First-principles data

According to DFT-PBEsol, the (101̄0) surface of PtAl₄Si (No. 166) (film 4.9 angstroms in thickness) has a work function of 4.37 eV.
According to DFT-r2SCAN, the (010) surface of RuSn₄ (No. 68) (film 11.8 angstroms in thickness) has a work function of 4.01 eV.
At the DFT-r2SCAN level, the (100) surface of Ba₄SbBiO (No. 107) (film 13.0 angstroms in thickness) shows a work function of 2.61 eV.
According to optPBE-vdW, the (112̄0) surface of Sc₂NS (No. 194) (film 8.3 angstroms in thickness) has a work function of 3.30 eV.
At the DFT-PBEsol level, the (10-10) surface of YNb2B6 (P6/mmm) (9.4 Å film) shows a work function of 5.01 eV.
According to GAM, the (010) surface of Cu₂GeTe₃ (No. 44) (film 12.6 angstroms in thickness) has a work function of 4.45 eV.
According to r2SCAN+rVV10, a 2D slab of Nb₃Te₂ (No. 139) (1-layer) has a work function of 3.86 eV.
According to DFT-r2SCAN, the (100) surface of BaPtZn3 (I4mm) (4.4 Å film) (remark: doubtful: the cells may differ in a second way, such as a distortion that only some of them made, so their differences needn't come from the stated change) has a work function of 2.69 eV.
According to HSEsol, the (110) surface of CaLa₄Y (No. 123) (film 10.4 angstroms in thickness) has a work function of 2.79 eV.
According to DFT-HSE06, the (110) surface of MgZrPdZn (No. 216) (film 4.6 angstroms in thickness) has a work function of 3.84 eV.
According to DFT-PBEsol, the (110) surface of Zr₂NbIn (No. 123) (film 9.9 angstroms in thickness) has a work function of 4.35 eV.
At the DFT-PBEsol level, the (101̄0) surface of Ru₂RhAl₃ (No. 164) (film 7.3 angstroms in thickness) shows a work function of 4.51 eV.